{"compound": "gaseous Fe(PF3)", "system": "name: (trifluorophosphine)iron", "method": "ωB97X-D3(BJ)", "remark": "a ground state's spin is unsure", "Fe–P separation [Å]": 2.230}